Relaxed structures from a DFT study of the gas-phase silylation SiH2I2 + Si2Cl6 → SiH2ISiCl3 + SiCl3I

They can include metastable forms and fragments. Learned potentials proposed many of the starting structures.

A free molecule (3 Cl, 2 H, 1 I and 2 Si atoms, singlet), relaxed in ωB97X-D3(BJ):
8
pbc="F F F"
Cl 1.503 2.094 0.129
Si 0.222 0.785 -0.752
Cl 1.175 -0.132 -2.295
Cl -1.368 1.824 -1.491
Si -0.49 -0.785 0.787
H -1.156 -0.12 1.93
H -1.397 -1.763 0.145
I 1.511 -1.903 1.547
